Crystal, Case, Functional, Remark, pKa (25 °C)
reaction [Pb(C6H4O2)(H2O)2](aq) ⇌ [Pb(C6H4O2)(OH)]⁻(aq) + H2O + H⁺(aq), "ligand, in any protonation state: catecholate", r²SCAN-D4/SMD//B3LYP-D4 with 12 explicit outer waters, the same calculation in ωB97M-V/SMD missed its lab check; the method's mean absolute error on like measurements is 2.6 log units, 8.4
the aqueous equilibrium [TaOF2(OH)2(H2O)]⁻ ⇌ [TaOF2(OH)3]²⁻ + H⁺, -, PBE0-D3(BJ)/SMD//B3LYP-D4 with 12 explicit outer waters, the same calculation in ωB97M-V/SMD missed its lab check; the method's mean absolute error on like measurements is 2.2 log units, 8.1